Calculated properties

Measurements on Ge3N4 (phase not stated) find a formation enthalpy of -15.1 kcal/mol (298 K). With PET-MAD-S 1.6 (machine-learned potential), we obtain for phenacite-type Ge3N4 an energy of formation of -0.19 eV/atom.

Calculations on HgCd2Mg3S6 [P3m1] with r2SCAN yield an energy of formation of -1.14 eV/atom.

Calculations on PtV3Hf2 [R-3m] with OFR2 yield an energy of formation of -0.47 eV/atom.

Calculations on WS3 [Imma] with PBEsol yield an energy of formation of -0.32 eV/atom.

Calculations on InAuS2 [P-4m2] with r2SCAN yield an energy of formation of -0.40 eV/atom.

With PBEsol, we obtain for SnInAg [P2/m] an energy of formation of -0.02 eV/atom.

Calculations on TiNH [F-43m] with HSE06 yield an energy of formation of -0.93 eV/atom.

Calculations on Au5InF8 [I-4m2] with PBEsol yield an energy of formation of -1.00 eV/atom.

With PET-OMat-S (machine-learned potential), we obtain for PtIrNiMn [Pmmm] an energy of formation of -0.20 eV/atom.

With PBEsol, we obtain for Al2Nb3 [P4/mbm] an energy of formation of -0.26 eV/atom.

Calculations on CdPbGe2P4 [I-4] with MS2 (remark: doubtful: it includes the strain energy of another functional's geometry) yield an energy of formation of 0.10 eV/atom.

Calculations on PtTiZr [P4/nmm] with PET-OMat-S (machine-learned potential) yield an energy of formation of -0.68 eV/atom.

With r2SCAN, we obtain for InTaF6 [Fm-3m] an energy of formation of -3.10 eV/atom.

With r2SCAN, we obtain for SnTiZn2O6 [R3] an energy of formation of -2.16 eV/atom.

Calculations on YSc3Pd4 [P4/mmm] with PBEsol yield an energy of formation of -0.87 eV/atom.

With SevenNet-0 (machine-learned potential), we obtain for InSc2F7 [Cmmm] an energy of formation of -3.47 eV/atom.

With HSE06, we obtain for AlZnAu2In [P3m1] an energy of formation of -0.24 eV/atom.

With PBEsol, we obtain for Cu2MgGeO4 [I-4] an energy of formation of -1.35 eV/atom.

With PET-OMat-S (machine-learned potential), we obtain for Zn5Mg2Se7 [R3m] an energy of formation of -0.86 eV/atom.

Calculations on IrTi5 [Cmmm] with SOGGA yield an energy of formation of -0.35 eV/atom.

With LDA, we obtain for CaYNi2 [P4/mmm] (remark: doubtful: it includes the strain energy of another functional's geometry) an energy of formation of -0.21 eV/atom.

Calculations on Pt4Ti3 [I4/mmm] with GAM yield an energy of formation of -0.62 eV/atom.

With PBEsol, we obtain for Al3BN4 [P-43m] an energy of formation of -1.21 eV/atom.

With r2SCAN+SOC, we obtain for Zn4HfY [P4/mmm] an energy of formation of -0.18 eV/atom.

Calculations on TiW2Ta [Imm2] with r2SCAN yield an energy of formation of -0.06 eV/atom.

With PET-OMat-S+D3(BJ) (machine-learned potential), we obtain for SiBiSe3 [P-31m] an energy of formation of -0.40 eV/atom.

With PET-OMAD-S (machine-learned potential), we obtain for SnSi5 [Imm2] an energy of formation of 0.07 eV/atom.

With PET-MAD-S 1.6 (machine-learned potential), we obtain for PbGe2S2Se [Cmc2_1] an energy of formation of -0.34 eV/atom.

With vdW-DF-cx, we obtain for Cu3Mo [Pmm2] (remark: doubtful: it includes the strain energy of another functional's geometry) an energy of formation of 0.27 eV/atom.

Calculations on ordered Cd0.4Zn0.6S0.6Se0.4 [Imm2] with r2SCAN+D3(BJ)-ATM yield an energy of formation of -0.87 eV/atom.

With LDA, we obtain for HfCu2Ba2Se3S2 [C2/m] (remark: doubtful: it includes the strain energy of another functional's geometry) an energy of formation of -1.41 eV/atom.

Calculations on AgPdSc [I4mm] with PBEsol yield an energy of formation of -0.60 eV/atom.